{"compound": "bixbyite dysprosium sesquioxide", "method": "r²SCAN", "modulus of rigidity [GPa]": 67.5, "Young modulus [GPa]": 177, "Poisson ratio (ν)": 0.31, "D_calc [g/cm³]": 8.33, "bulk modulus [GPa]": 156, "elastic anisotropy (universal index)": 0.11, "experimental value": "shear modulus = 64.4 GPa (Mn2O3 type, polycrystal, 298 K, resonance), Young's modulus = 168 GPa (ceramic, 298 K, extrapolated to zero porosity), Poisson's ratio = 0.313 (Mn2O3 type, polycrystal, 298 K, resonance), density = 8.16 g/cm³, bulk modulus = 150 GPa (293 K)"}